First-principles data

Al [Fm-3m], Y on Al's site by DFT (PBEsol) (remark: this method missed its lab check) → Ω<sub>rel</sub> 16.2 Å³, dE_f/dε for biaxial strain in the (111) plane, tension positive -92 meV/%, slope of defect formation energy vs. axial tensile strain, uniaxial stress in the [100] direction -25 meV/%
beta-silicon nitride, titanium substitutional on silicon (Ti<sub>Si</sub>), in its lowest form at each charge by DD-r²SCAN (remark: not checked against measurements) → relaxation volume ΔV<sub>rel</sub> of the -1 charge state, Fermi energy at the valence band edge 9.8 Å³, relaxation volume (charge state -1, electron reservoir at the CBM) 7.6 Å³
ferroelectric orthorhombic hafnia, nitrogen–titanium defect pair (N<sub>O</sub>–Ti<sub>Hf</sub>), in its lowest form at each charge by DD-r²SCAN (remark: not checked against measurements) → relaxation volume ΔV<sub>rel</sub> of the -1 charge state, Fermi energy at the valence band edge -1.3 Å³, relaxation volume (charge state -1, electron reservoir at the CBM) -3.1 Å³, biaxial strain coefficient of the formation energy ((001) plane, tensile strain positive) in charge state -1, Fermi energy at the valence-band maximum 42 meV/%, dE_f/dε (uniaxial stress ∥ [100], tensile ε > 0, q = -1, E<sub>F</sub> = E<sub>VBM</sub>) 21 meV/%
gallium(III) nitride, germanium–vacancy defect pair (Ge<sub>Ga</sub>–V<sub>Ga</sub>), in its lowest form at each charge by DFT (r2SCAN) (remark: not checked against measurements) → V<sub>rel</sub> (q = 0) 0.8 Å³, strain derivative of the formation energy in charge state 0 under tensile biaxial strain in the (001) plane -28 meV/%, minimum ∂E<sub>form</sub>/∂ε over orientations, uniaxial tension along [100] with lateral relaxation, charge state 0 -27 meV/%, highest slope of formation energy vs. tensile strain among defect orientations, uniaxial stress along [100], charge 0 10 meV/%
IGZO [P2/m], hafnium–oxygen defect pair (Hf<sub>In</sub>–O<sub>i</sub>), with its cations ordered, in its lowest form at each charge by DD-r²SCAN (remark: not checked against measurements) → relaxation volume ΔV<sub>rel</sub> of the +2 charge state, Fermi energy at the valence band edge 14.8 Å³, relaxation volume (charge state +2, electron reservoir at the CBM) 22.2 Å³
theta-Al2O3 [C2/m], interstitial H, in its lowest form at each charge by DD-r²SCAN (remark: not checked against measurements) → relaxation volume ΔV<sub>rel</sub> of the -1 charge state, Fermi energy at the valence band edge 5.5 Å³, relaxation volume (charge state -1, electron reservoir at the CBM) -1.8 Å³, biaxial strain coefficient of the formation energy ((001) plane, tensile strain positive) in charge state -1, Fermi energy at the valence-band maximum -62 meV/%, dE_f/dε (uniaxial stress ∥ [100], tensile ε > 0, q = -1, E<sub>F</sub> = E<sub>VBM</sub>) -51 meV/%
zinc-blende GaAs [F-43m], N on As's site next to a vacancy of As, in the lowest form on its migration path by DFT (PBEsol) (remark: a rival form or path lies close; the same calculation in r2SCAN missed its lab check) → relaxation volume ΔV<sub>rel</sub> of the +1 charge state, Fermi energy at the valence band edge -37.4 Å³, relaxation volume (charge state +1, electron reservoir at the CBM) -20.2 Å³
zinc-blende GeSi, interstitial chromium (Cr<sub>i</sub>), an ordered alloy, in its lowest form at each charge by DFT (r2SCAN) (remark: not checked against measurements) → relaxation volume ΔV<sub>rel</sub> of the +1 charge state, Fermi energy at the valence band edge 10.9 Å³, relaxation volume (charge state +1, electron reservoir at the CBM) 8.1 Å³, biaxial strain coefficient of the formation energy ((001) plane, tensile strain positive) in charge state +1, Fermi energy at the valence-band maximum -74 meV/%, dE_f/dε (uniaxial stress ∥ [110], tensile ε > 0, q = +1, E<sub>F</sub> = E<sub>VBM</sub>) -36 meV/%
hexagonal lanthana, iron–vacancy defect pair (Fe<sub>La</sub>–V<sub>La</sub>), in the lowest form on its migration path by DFT (PBEsol) (remark: a rival form or path lies close; not checked against measurements) → relaxation volume ΔV<sub>rel</sub> of the -3 charge state, Fermi energy at the valence band edge -0.7 Å³, relaxation volume (charge state -3, electron reservoir at the CBM) -1.7 Å³
MnP-type nickel monosilicide, interstitial boron (B<sub>i</sub>), in the lowest form on its migration path by RPBE (remark: a rival form or path lies close; not checked against measurements) → Ω<sub>rel</sub> 5.7 Å³
α-quartz silicon dioxide [P3<sub>2</sub>21], arsenic–nitrogen defect pair (As<sub>Si</sub>–N<sub>O</sub>), in its lowest form at each charge by DFT (r2SCAN) (remark: not checked against measurements) → relaxation volume ΔV<sub>rel</sub> of the +1 charge state, Fermi energy at the valence band edge -3.3 Å³, relaxation volume (charge state +1, electron reservoir at the CBM) 11.6 Å³
Zr2Si [I4/mcm], Si on Zr's site by DFT (r2SCAN) → defect relaxation volume (192-site supercell) -5.9 Å³, minimum interatomic distance between the defect atom and Si 2.63 Å, Δr(Si), displacement of the defect atom from the site centre 0.47 Å
α-calcium fluoride, oxygen substitutional on fluorine (O<sub>F</sub>), in its lowest form at each charge by DD-r²SCAN (remark: not checked against measurements) → relaxation volume ΔV<sub>rel</sub> of the -1 charge state, Fermi energy at the valence band edge 5.6 Å³, relaxation volume (charge state -1, electron reservoir at the CBM) -5.8 Å³, biaxial strain coefficient of the formation energy ((001) plane, tensile strain positive) in charge state -1, Fermi energy at the valence-band maximum -47 meV/%, dE_f/dε (uniaxial stress ∥ [110], tensile ε > 0, q = -1, E<sub>F</sub> = E<sub>VBM</sub>) -13 meV/%
beta-gallium(III) oxide [C2/m], fluorine–magnesium defect pair (F<sub>O</sub>–Mg<sub>Ga</sub>), in its lowest form at each charge by HSEsol (remark: not checked against measurements) → relaxation volume ΔV<sub>rel</sub> of the +1 charge state, Fermi energy at the valence band edge 4.5 Å³, relaxation volume (charge state +1, electron reservoir at the CBM) 11.6 Å³
anatase (titania), chromium substitutional on titanium (Cr<sub>Ti</sub>), in its lowest form at each charge by DD-r²SCAN (remark: not checked against measurements) → relaxation volume ΔV<sub>rel</sub> of the +1 charge state, Fermi energy at the valence band edge -1.3 Å³, relaxation volume (charge state +1, electron reservoir at the CBM) -1.6 Å³
titanium disilicide [Fddd], off-center F on the Ti site, with a the shortest axis and c the longest by DFT (r2SCAN) → defect relaxation volume (192-site supercell) 5.4 Å³, minimum interatomic distance between the defect atom and Si 1.75 Å, Δr(F), displacement of the defect atom from the site centre 1.38 Å, Q<sub>Bader</sub>(F), defect atom -0.93 e
cubic indium(III) oxide, osmium substitutional on indium (Os<sub>In</sub>), in its lowest form at each charge by DD-r²SCAN (remark: not checked against measurements) → relaxation volume ΔV<sub>rel</sub> of the +3 charge state, Fermi energy at the valence band edge 0.3 Å³, relaxation volume (charge state +3, electron reservoir at the CBM) 17.4 Å³
cubic diamond (carbon), arsenic–nitrogen defect pair (As<sub>C</sub>–N<sub>C</sub>), in its lowest form at each charge by hybrid DFT (HSE06) → V<sub>rel</sub> (q = 0) 12.2 Å³, minimum dE_f/dε over defect orientations for biaxial tensile strain in the (001) plane, charge state 0 -775 meV/%, maximum dE_f/dε over defect orientations for biaxial tensile strain in the (001) plane, charge state 0 -340 meV/%, minimum ∂E<sub>form</sub>/∂ε over orientations, uniaxial tension along [110] with lateral relaxation, charge state 0 -505 meV/%, highest slope of formation energy vs. tensile strain among defect orientations, uniaxial stress along [110], charge 0 -85 meV/%
silicon, substitutional copper (Cu<sub>Si</sub>), in its lowest form at each charge by DFT (r2SCAN) (remark: the spin is unsure) → relaxation volume ΔV<sub>rel</sub> of the -1 charge state, Fermi energy at the valence band edge -4.5 Å³, relaxation volume (charge state -1, electron reservoir at the CBM) -1.7 Å³, (dE_f/dε_∥)_min over orientations, (001) biaxial strain, tension positive, q = -1, E<sub>F</sub> = E<sub>VBM</sub> -110 meV/%, largest (most positive) strain derivative of the formation energy among defect orientations, (001) biaxial tension, charge state -1, Fermi level at the valence band maximum 107 meV/%, strain sensitivity of the defect formation energy under [110] uniaxial tensile stress, signed minimum over orientations (q = -1, Fermi level at VBM) -52 meV/%, max ∂E<sub>form</sub>/∂ε for [110] uniaxial stress, tension positive, maximum taken over orientations, charge state q = -1, ε<sub>F</sub> = VBM 50 meV/%
nickel disilicide [Fm-3m], rhenium substitutional on nickel (Re<sub>Ni</sub>) by DFT (r2SCAN) (remark: not checked against measurements) → Ω<sub>rel</sub> 5.4 Å³, dE_f/dε for biaxial strain in the (001) plane, tension positive -34 meV/%, slope of defect formation energy vs. axial tensile strain, uniaxial stress in the [100] direction -10 meV/%
HfZrO4 [Pc], F on O's site next to a vacancy of O, an ordered alloy, in its lowest form at each charge by DFT (r2SCAN) (remark: not checked against measurements) → relaxation volume ΔV<sub>rel</sub> of the +1 charge state, Fermi energy at the valence band edge -1.4 Å³, relaxation volume (charge state +1, electron reservoir at the CBM) 0.6 Å³, biaxial strain coefficient of the formation energy ((001) plane, tensile strain positive) in charge state +1, Fermi energy at the valence-band maximum -6 meV/%, dE_f/dε (uniaxial stress ∥ [100], tensile ε > 0, q = +1, E<sub>F</sub> = E<sub>VBM</sub>) -16 meV/%
ruthenium aluminide [Pm-3m], silver substitutional on aluminum (Ag<sub>Al</sub>) by DFT (r2SCAN) → defect relaxation volume (216-site supercell) 4.5 Å³, minimum interatomic distance between the defect atom and Ru 2.62 Å, Q<sub>Bader</sub>(Ag), defect atom -0.17 e
4H-SiC [P63mc], O on C's site next to P on Si's site, in its lowest form at each charge by DFT (r2SCAN) (remark: not checked against measurements) → relaxation volume ΔV<sub>rel</sub> of the +2 charge state, Fermi energy at the valence band edge 0.0 Å³, relaxation volume (charge state +2, electron reservoir at the CBM) 0.7 Å³, biaxial strain coefficient of the formation energy ((001) plane, tensile strain positive) in charge state +2, Fermi energy at the valence-band maximum -130 meV/%, strain sensitivity of the defect formation energy under [100] uniaxial tensile stress, signed minimum over orientations (q = +2, Fermi level at VBM) -98 meV/%, max ∂E<sub>form</sub>/∂ε for [100] uniaxial stress, tension positive, maximum taken over orientations, charge state q = +2, ε<sub>F</sub> = VBM 40 meV/%
aluminum arsenide, arsenic-on-aluminum antisite defect (As<sub>Al</sub>), in its lowest form at each charge by DD-r²SCAN (remark: not checked against measurements) → V<sub>rel</sub> (q = 0) 8.9 Å³, strain derivative of the formation energy in charge state 0 under tensile biaxial strain in the (001) plane -46 meV/%, dE_f/dε (uniaxial stress ∥ [110], tensile ε > 0, q = 0) -22 meV/%